DFT results

At the HSEsol+SOC level, the (001) facet of orthorhombic MgCaGe (space group Pnma, #62) (thickness t = 16.6 Å) shows an electron affinity χ of 2.27 eV. At the GGA-PBEsol level, a neutral C interstitial defect in cubic Pd3Rh (space group Pm-3m, #221) (supercell of 32 atoms, under palladium-rich conditions) (remark: doubtful) shows an E_form of 0.45 eV. According to r²SCAN, Zn at the Au position in cubic Au3La3Sb4 (space group I-43d, #220) (site fraction 1/12) (remark: doubtful) has an energy of substitution of 0.99 eV. According to DFT-LDA, a neutral N monovacancy in rhombohedral Zr3N2 (space group R-3c, #167) (30-atom simulation cell) has a density of states N(E) averaged over approximately EF ± 0.4 eV of 0.573 states/eV per atom. According to GGA-PBEsol, the (010) surface of URuB4 (space group Cmmm) (4.7 Å film) has a work function Φ of 3.32 eV. According to HSE, a neutral B interstitial defect in hexagonal Pt2Ca (space group P63/mmc, #194) (36-atom simulation cell) has a density of states N(E) averaged over approximately EF ± 0.4 eV of 0.375 states/eV per atom. At the optPBE-vdW level, the (001) surface of Ir2Co (space group C2/m) (12.0 Å film) shows a density of states N(E) averaged over approximately EF ± 0.2 eV of 1.389 states/eV per atom, a spin polarisation near the Fermi level of -4.16 % and a max. atomic spin moment ms of 1.579 μB. According to r²SCAN, the (101) facet of tetragonal ZnRuSrP (space group P4/nmm, #129) (thickness t = 11.1 Å) has a calculated electronic band gap of 0.00 eV. At the DFT-LDA level, the (100) facet of tetragonal Au2RhY (space group I-4m2, #119) (thickness t = 10.4 Å) shows a density of states N(E) averaged over approximately EF ± 0.2 eV of 0.495 states/eV per atom. At the HSE level, the (010) facet of monoclinic WHf3C4 (space group C2/m, #12) (thickness t = 6.4 Å) shows a calculated electronic band gap of 0.00 eV. According to r²SCAN, Fe6Co2PtNi (space group P4mm) has a density of states N(E) averaged over approximately EF ± 0.4 eV of 0.535 states/eV per atom, a spin polarisation near the Fermi level of -51.76 % and a max. atomic spin moment ms of 3.261 μB. At the r²SCAN level, the (11-20) facet of rhombohedral GaCuPdBa (space group R3m, #160) (thickness t = 8.7 Å) shows a calculated electronic band gap of 0.00 eV. At the HSE level, the (001) surface of Pd4Ag5 (space group I4/mmm) (7.9 Å film) shows a work function Φ of 4.60 eV. According to HSE, S substituting for Se (site 2 of 3) in a sheet of Hf2PtSe3Te3 (1 in 9) has an electron affinity χ of 4.29 eV. According to HSE12, Ba4SbBr5 (space group C2/m) has a calculated electronic band gap of 2.58 eV. At the r²SCAN level, the (110) surface of BSi2P (space group I-42d) (8.8 Å film) shows a work function Φ of 4.81 eV. At the GGA-PBEsol level, tetragonal Mn2Rb3Br7 (space group I4/mmm, #139) (remark: not the ground state) shows a net magnetic moment μ of 0.83 μ_B/atom. At the WC level, Sn4Ge4TeSSe6 (space group Pm) shows a calculated electronic band gap of 0.23 eV. According to HSE, monoclinic MnCa2SbO6 (space group C2/m, #12) (remark: not the ground state) has a calculated maximum bandgap in the neighbourhood of the Fermi energy of 2.576 eV, a calculated energy separation between the highest filled and lowest empty states of 2.576 eV and a max. atomic spin moment ms of 3.486 μB. At the r2SCAN+rVV10 level, a neutral Fe-on-Nb antisite (12-fold site) in tetragonal Fe4Nb5Si4 (space group I4/m, #87) (26-atom simulation cell) shows a density of states N(E) averaged over approximately EF ± 0.4 eV of 0.584 states/eV per atom, a spin polarisation near the Fermi level of -8.32 %, a net spin magnetization integrated over the cell of 21.61 μB and a max. atomic spin moment ms of 2.573 μB. According to vdW-DF-cx, monoclinic GaIn2NaI4 (space group P2/m, #10) has a calculated maximum bandgap in the neighbourhood of the Fermi energy of 1.359 eV and a calculated energy separation between the highest filled and lowest empty states of 1.359 eV. At the SevenNet-0 (machine-learned potential) level, monoclinic Pd2WNbSi2 (space group P21/m, #11) shows an isotropic shear modulus μ (Hill approximation) of 37.73 GPa, an E_VRH of 106.6 GPa, a Hill-averaged Poisson ratio of 0.412, a longitudinal wave velocity of the polycrystalline aggregate of 5.008 km s⁻¹, a vt (polycrystal) of 1.935 km s⁻¹ and a Debye temperature from elastic wave velocities of 264.9 K. According to GGA-PBEsol, monoclinic SnHfZn2O6 (space group P21/c, #14) (remark: doubtful: the cell and its end members may not have kept one structure) has a mixing energy relative to ZnHfO3 and ZnSnO3 in the Pnma structure of 0.463 meV atom⁻¹. At the HISS level, cubic InIrZrMg (space group F-43m, #216) shows a calculated maximum bandgap in the neighbourhood of the Fermi energy of 1.275 eV and a calculated energy separation between the highest filled and lowest empty states of 1.275 eV. According to r²SCAN, Fe substituting for Mn in Zr2TiMnS6 (space group R3) (1 in 4) (remark: doubtful) has a density of states N(E) averaged over approximately EF ± 0.4 eV of 0.413 states/eV per atom, a spin polarisation near the Fermi level of -26.38 %, a net spin magnetization integrated over the cell of 16.35 μB and a max. atomic spin moment ms of 4.097 μB. At the r²SCAN level, tetragonal WV2HfN2 (space group P4mm, #99) shows an enthalpy of formation of -0.86 eV atom⁻¹. At the HSE level, the (100) facet of tetragonal Ni4Co (space group I4/m, #87) (thickness t = 8.2 Å) shows a calculated electronic band gap of 0.00 eV. According to r²SCAN, a neutral Rh monovacancy in tetragonal RhCa2 (space group I4/mcm, #140) (24-atom simulation cell) has a density of states N(E) averaged over approximately EF ± 0.4 eV of 0.549 states/eV per atom. According to HSE, monoclinic Al2Ga3N2Sb2P (space group Cm, #8) (remark: doubtful: it includes the strain energy of another functional's geometry) has a mixing energy relative to Ga3Al2N2P3 and Ga3Al2N2Sb3 in the Cm structure of 45.69 meV atom⁻¹. According to GGA-PBEsol, a neutral Zn-on-Mg antisite in MgZnSnO4 (space group Imma) (28-atom cell, from the pure elements) has an E_form of 2.56 eV. According to HSE, the (100) facet of orthorhombic AgNa2Cl3 (space group Immm, #71) (thickness t = 7.9 Å) has a specific surface energy of 0.30 J m-2. At the DFT-LDA level, the (10-10) surface of MgAgCl3 (space group P-31m) (5.7 Å film) (remark: doubtful: it includes the strain energy of another functional's geometry) shows a specific surface energy of 0.48 J m-2.